Calculated properties

potassium lutetium fluoride (KLuF4) (R-3m, #166) was studied in PET-MAD-S 1.6 (machine-learned potential), where its volume equals 15.3 Å³ per atom.
Within AM05, ordered Hf0.8Zr0.2N (R-3m, #166) (under biaxial strain of +2% in the (010) plane) is found to have a volume of 11.8 Å³ per atom.